| formula | space group | system | theory | remark | result | experiment |
|---|---|---|---|---|---|---|
| CuRh3Ca2Sb4 | No. 115 | - | rev-vdW-DF2 | - | density of states within about 0.4 eV of the Fermi level 0.556 states/eV per atom | - |
| Al5Ga4Zn | No. 2 | Si incorporated on the Ga sublattice (site 2 of 2), 1 out of 20 | r²SCAN | - | substitution energy 0.57 eV | - |
| (101)-oriented RuMo2V3 surface | No. 123 | 11.4 Å thick film | MACE-MPA-0 (machine-learned potential) | - | surface energy 3.13 J/m2 | - |
| CuIr | - | (100)-oriented film, ~11 Å thick ({111} of the parent cubic lattice) | r²SCAN | - | density of states within about 0.2 eV of the Fermi level 1.182 states/eV per atom | - |
| Ni4Pt2Co3 | - | (100)-oriented film, roughly 11 angstroms thick, using the ordered phase's crystallographic axes | r²SCAN | - | density of states within about 0.2 eV of the Fermi level 0.859 states/eV per atom; spin polarisation near the Fermi level -68.91 %; largest spin moment on one atom 2.184 μB | - |
| ordered Sn0.1Ge0.9 | No. 8 | - | r²SCAN | - | density of states within about 0.4 eV of the Fermi level 0.027 states/eV per atom | - |
| ordered Mg0.5Cd0.5Te | No. 43 | - | SCAN+rVV10 | - | calculated band gap 1.91 eV | - |
| Li2SeI6 | R-3 | sheet, 1 layer | HSE06+D3 | - | calculated band gap 2.65 eV | - |
| (001)-oriented Rh6VTi5 surface | No. 71 | 18.1 Å thick film | BEEF-vdW | - | work function 4.44 eV | - |
| Ni2AgSn4 | R-3m | (10-11) surface, 10.9 Å film | r²SCAN | - | work function 4.41 eV | - |
| GaNi2Ca | No. 12 | - | r²SCAN | - | density of states within about 0.4 eV of the Fermi level 0.507 states/eV per atom | - |
| Co7Ti4Ge6 | No. 229 | Ta incorporated on the Ti sublattice, 1 out of 8 | optPBE-vdW | - | density of states within about 0.4 eV of the Fermi level 0.819 states/eV per atom | - |
| RuYKH6 | No. 216 | - | HSE06 | - | calculated widest gap near the Fermi level 3.674 eV; calculated gap between filled and empty levels 3.674 eV | - |
| (11-20)-oriented NbRbCl6 surface | No. 166 | 9.6 Å thick film | HSE06 | - | ionization energy 8.31 eV | - |
| Mn2FeB2 | P4/mbm | - | PBEsol | - | density of states within about 0.4 eV of the Fermi level 0.826 states/eV per atom; spin polarisation near the Fermi level 13.73 %; largest spin moment on one atom 1.533 μB | - |
| CrMo3 | No. 223 | Mn incorporated on the Cr sublattice, 1 out of 8 | r²SCAN | doubtful | density of states within about 0.4 eV of the Fermi level 0.728 states/eV per atom; spin polarisation near the Fermi level 4.35 %; net spin moment of the cell 0.222 μB; largest spin moment on one atom 3.010 μB | - |
| TiCo4Ge6 | I-42m | (001) surface, 12.7 Å film | r²SCAN+rVV10 | - | work function 5.10 eV | - |
| D022 Pd3Ta | - | Y incorporated on the Pd sublattice (site 2 of 2), 1 out of 27 | PBEsol | - | density of states within about 0.4 eV of the Fermi level 0.515 states/eV per atom | - |
| Ti3Ru2Pt | P4/mmm | (101) surface, 5.9 Å film | r²SCAN+rVV10+SOC | - | density of states within about 0.2 eV of the Fermi level 0.736 states/eV per atom | - |
| AlGa5N4P2 | No. 146 | neutral Al-on-Ga antisite defect (next to 4 N), 24-atom simulation cell | PBEsol | - | calculated widest gap near the Fermi level 0.564 eV; calculated gap between filled and empty levels 0.564 eV | - |
| Sc3Ga4Ge2 | P-62m | (10-10) surface, 11.9 Å film | HSE12 | - | density of states within about 0.2 eV of the Fermi level 0.361 states/eV per atom | - |
| Cd3MgSeTe3 | No. 38 | Br incorporated on the Se sublattice, 1 out of 4 | r²SCAN+D3(BJ) | - | calculated widest gap near the Fermi level 1.207 eV; calculated gap between filled and empty levels 0.000 eV | - |
| Al4Co3Rh | No. 123 | neutral Co vacancy (site 1 of 2), 32-atom simulation cell | r²SCAN | doubtful | spin polarisation near the Fermi level 39.67 % | - |
| (101)-oriented Zn5Cu4Rh surface | No. 123 | 8.7 Å thick film | PET-MAD-S 1.6 (machine-learned potential) | - | surface energy 1.74 J/m2 | - |
| monoclinic HfO2 | P21/c | (110) surface, 7.2 Å film | HSE06 | - | calculated band gap 5.39 eV | bulk HfO2 (monoclinic, P21/c): band gap 5.7 eV |
| MnCrV3 | No. 15 | Cu incorporated on the Mn sublattice, 1 out of 6 | SOGGA | doubtful: it includes the strain energy of another functional's geometry | substitution energy 1.42 eV | - |
| TiLaPO | No. 129 | Y incorporated on the La sublattice, 1 out of 8 | r²SCAN | - | density of states within about 0.4 eV of the Fermi level 0.448 states/eV per atom | - |
| Ni3ZrGe2 | No. 194 | - | HSEsol | - | density of states within about 0.4 eV of the Fermi level 0.433 states/eV per atom | - |
| Pt2MnMg | No. 123 | Mo incorporated on the Mn sublattice, 1 out of 8 | BLYP | not the ground state | density of states within about 0.4 eV of the Fermi level 0.496 states/eV per atom; spin polarisation near the Fermi level -3.17 %; net spin moment of the cell 32.21 μB; largest spin moment on one atom 3.813 μB | - |
| Rh3ScY2 | No. 65 | - | PET-OMat-S (machine-learned potential) | - | bulk modulus 114 GPa | - |
| BiBa4TeO | No. 11 | neutral Bi vacancy, 28-atom simulation cell | r²SCAN | - | density of states within about 0.4 eV of the Fermi level 0.730 states/eV per atom | - |
| (11-20)-oriented ReLiO3 surface | No. 161 | 7.6 Å thick film | PBEsol | - | density of states within about 0.2 eV of the Fermi level 0.353 states/eV per atom | - |